Task: estimate the rSCAN result for Na4Li4HfSnO8 (P-1) (remark: doubtful: it includes the strain energy of another functional's geometry).
Answer: excess enthalpy over a mechanical mixture of C2/m Na2Li2HfO4 and C2/m Na2Li2SnO4 7.918 meV/atom